Computed values

the reaction NH3* → NH2* + H* on Rh(211) precovered with 1.7 (Cp) per nm², 1.78 nm² cell | rev-vdW-DF2 (remark: this method missed its lab check on clean surfaces' barriers; the search may have missed a lower arrangement of the layer; the clean surface's cell may differ in width) | ΔΔE_TS (covered − clean, each vs. gas phase): 0.16 eV
the reaction CH3CH(CH3)OH* → CH3C(CH3)OH* + H* on Ru(0001) precovered with 1.3 PhEt per nm², 1.59 nm² cell, PhEt: ethylbenzene | optB88-vdW//rev-vdW-DF2 (remark: the same calculation in rev-vdW-DF2 missed its lab check on clean surfaces' barriers; the clean surface's cell may differ in width) | ΔΔE_TS (covered − clean, each vs. gas phase): 0.03 eV
the reaction SiH3N(CH3)2* → SiH2N(CH3)2* + H* on Si-terminated C54-TiSi2(111) precovered with 5.9 I per nm², 1.36 nm² cell | RPBE//rev-vdW-DF2 (remark: the layer has a lower arrangement that the search missed; the saddle has no imaginary mode on a rigid slab; the surface itself rearranges; it binds differently on the clean surface) | ΔΔE_TS (covered − clean, each vs. gas phase): 2.30 eV
the reaction IrF6* → IrF5* + F* on Ir(211) precovered with 11.0 F per nm², 1.09 nm² cell | r2SCAN+rVV10//rev-vdW-DF2 (remark: the same calculation in rev-vdW-DF2 missed its lab check on clean surfaces' barriers; the barrier may be too high, as the path starts above the reactants' lowest state; the layer rearranges into a higher form than its reference, and a lower one may exist; a lower path, on which other bonds change too, may exist; it binds differently on the clean surface) | ΔΔE_TS (covered − clean, each vs. gas phase): 3.23 eV
reaction Si2H6* → 2 SiH3* on Co/Si-terminated CoSi(100) precovered with 1.3 iPr-amd per nm², 1.56 nm² cell, iPr-amd: N,N'-diisopropylacetamidinate | r2SCAN+rVV10//rev-vdW-DF2 (remark: the same calculation in rev-vdW-DF2 missed its lab check on clean surfaces' barriers; the barrier may be too high, as the path starts above the reactants' lowest state; the slab's lower magnetic state isn't used; the clean surface's cell may differ in width) | ΔΔE_TS (covered − clean, each vs. gas phase): 0.74 eV
reaction Ni(CH2CHCH2)(Cp)* → Ni(CH2CHCH2)* + (Cp)* on Si-terminated NiSi2(111) precovered with 5.2 H per nm², slab cell with a surface area of 1.15 nm² | r2SCAN+rVV10//rev-vdW-DF2 (remark: the same calculation in rev-vdW-DF2 missed its lab check on clean surfaces' barriers; DFT didn't follow the whole path; the clean surface's value is doubtful) | ΔΔE_TS (covered − clean, each vs. gas phase): 0.28 eV
MoOCl₄* → MoCl₄* + O* on I-precovered, Si-terminated Mo₃Si(110) (5.2 I/nm²), slab cell with a surface area of 1.35 nm² | optB88-vdW//rev-vdW-DF2 (remark: the same calculation in rev-vdW-DF2 missed its lab check on clean surfaces' barriers; the layer rearranges into a higher form than its reference, and a lower one may exist; it binds differently on the clean surface) | ΔΔE_TS (covered − clean, each vs. gas phase): 2.02 eV
formation of 2 H* from surface-bound H₂ on the (110) facet of Mo with an adlayer of 2.3 acetylacetonate ligands per nm², 1.75 nm² cell, acac: acetylacetonate | optB88-vdW//rev-vdW-DF2 (remark: the same calculation in rev-vdW-DF2 missed its lab check on clean surfaces' barriers; the layer has a lower arrangement that the search missed; the clean surface's cell may differ in width; the top lies below the separated reactants or products) | ΔΔE_TS (covered − clean, each vs. gas phase): 0.01 eV
reaction SiH2I2* → SiH2I* + I* on Si-terminated PtSi(011) (axes b < a < c) precovered with 6.3 I per nm², slab cell with a surface area of 1.58 nm² | r2SCAN+rVV10//rev-vdW-DF2 (remark: the same calculation in rev-vdW-DF2 missed its lab check on clean surfaces' barriers; the barrier may be too high, as the path starts above the reactants' lowest state; the layer rearranges into a higher form than its reference, and a lower one may exist; it binds differently on the clean surface) | ΔΔE_TS (covered − clean, each vs. gas phase): 1.86 eV
reaction Co(CO)₃(NO)* → Co(CO)₃* + NO* on Al/Co-terminated CoAl(110) precovered with 3.3 C₂H₅ per nm², slab cell with a surface area of 0.91 nm² | RPBE//rev-vdW-DF2 (remark: the barrier may be too high, as the path starts above the reactants' lowest state; the program warned about an electronic state; the clean surface's value is doubtful) | ΔΔE_TS (covered − clean, each vs. gas phase): 0.65 eV
reaction MoH2Cp2* → MoHCp2* + H* on Si-terminated tetragonal MoSi2(112) precovered with 4.8 CH3 per nm², slab cell with a surface area of 1.65 nm² | r2SCAN+rVV10//rev-vdW-DF2 (remark: the same calculation in rev-vdW-DF2 missed its lab check on clean surfaces' barriers; the surface itself rearranges; the layer rearranges into a higher form than its reference, and a lower one may exist; the clean surface was searched harder than the layer; it binds differently on the clean surface) | ΔΔE_TS (covered − clean, each vs. gas phase): 1.33 eV
reaction Co(iPr-amd)2* → Co(CH3CH(CH3)NC(CH2)NCH(CH3)CH3)(iPr-amd)* + H* on Si-terminated CoSi2(111) precovered with 16.1 Si per nm², 1.49 nm² cell, iPr-amd: N,N'-diisopropylacetamidinate | rev-vdW-DF2 (remark: this method missed its lab check on clean surfaces' barriers; the clean surface was searched harder than the layer; it binds differently on the clean surface) | ΔΔE_TS (covered − clean, each vs. gas phase): 1.42 eV
the reaction Si3H8* → SiH3SiH2SiH2* + H* on Ni/Si-terminated NiSi(111) precovered with 1.3 iPr-amd per nm², 1.54 nm² cell, iPr-amd: N,N'-diisopropylacetamidinate | r2SCAN+rVV10//rev-vdW-DF2 (remark: the same calculation in rev-vdW-DF2 missed its lab check on clean surfaces' barriers; getting through the layer probably has a higher barrier; the clean surface's cell may differ in width; the top lies below the separated reactants or products) | ΔΔE_TS (covered − clean, each vs. gas phase): 0.17 eV
reaction Ru(dmbd)(CO)3* → Ru(CH3C(CH2)C(CH2)CH2)(CO)3* + H* on Al-terminated RuAl(100) precovered with 22.3 Ru per nm², 1.61 nm² cell, dmbd: 2,3-dimethylbutadiene | rev-vdW-DF2 (remark: this method missed its lab check on clean surfaces' barriers; the search may have missed a lower arrangement of the layer; it binds differently on the clean surface) | ΔΔE_TS (covered − clean, each vs. gas phase): -4.65 eV
the reaction Al(CH3)3* → Al(CH3)2* + CH3* on Al/Ni-terminated NiAl(110) precovered with 1.2 iPr-dad per nm², 1.64 nm² cell, iPr-dad: 1,4-diisopropyl-1,4-diazabutadiene | r2SCAN+rVV10//rev-vdW-DF2 (remark: the same calculation in rev-vdW-DF2 missed its lab check on clean surfaces' barriers; the clean surface's cell may differ in width) | ΔΔE_TS (covered − clean, each vs. gas phase): -0.05 eV
reaction Cu(Me-amd)* → Cu* + Me-amd* on Al-terminated θ-CuAl2(001) precovered with 15.7 Al per nm², 1.46 nm² cell, Me-amd: N,N'-dimethylacetamidinate | RPBE//rev-vdW-DF2 (remark: the clean surface was searched harder than the layer; the clean surface's value is doubtful) | ΔΔE_TS (covered − clean, each vs. gas phase): -0.16 eV